DFT results

| Crystal | Space group | Theory | Magnetic moment [μB per atom] |
|---|---|---|---|
| Cu2TlNa2Cl6 | P-1, No. 2 | r²SCAN+rVV10 | 0.1 |
| Zn2Ir4FeHf | P4/mmm, No. 123 | r²SCAN | 0.5 |
| GaFeCrTi | F-43m, No. 216 | r²SCAN | 0.8 |
| Ca8Sr2Ba3 | C2/m, No. 12 | r²SCAN | 0.0 |
| Np2OCl8 | Immm | r²SCAN+rVV10 | 0.0 |
| CrTl2Cl6 | Fm-3m, No. 225 | r²SCAN+U+rVV10 | 0.2 |
| Ba2Sb | Pnma | r²SCAN+rVV10 | 0.3 |
| NpYb2O6 | P42/mnm, No. 136 | r²SCAN | 0.0 |
| C12H16Cl3N8Ru | C2/c, No. 15 | r²SCAN+rVV10 | 0.0 |
| PdCaKF6 | Imma, No. 74 | r²SCAN | 0.0 |
| NpCa2LiSe4 | P2/m, No. 10 | r²SCAN+rVV10 | 0.5 |
| LaFe4Al8 | I4/mmm | r²SCAN | 0.0 |